Formula, System, Functional, Remark, Nuclear quadrupole interaction constant C_Q(¹¹⁵In) [MHz]
a-InGaZnO (In:Ga:Zn = 2:1:2), "In atom (bonded to 5 O; 3.91 Å from the defect) at an O vacancy holding two H (charge +2; as one H on metal and a hydroxyl; the missing O was bonded to 2 In and 1 Zn; nearest metals In at 1.8 Å, Zn at 2.5 Å, Zn at 2.7 Å, In at 2.8 Å and Zn at 3.2 Å)", HSE06 on r2SCAN geometries, "such values missed their lab check, which had only other elements; a learned potential made the glass; the structure isn't a minimum in HSE06; includes a lasting rearrangement of the glass", 371